First-principles data

WTe2, sheet, +1.5% biaxial strain in its plane; HSE06@PBE (remark: doubtful: the step to a band edge, which was taken from another method's bands, may not hold here); electron affinity χ: 3.45 eV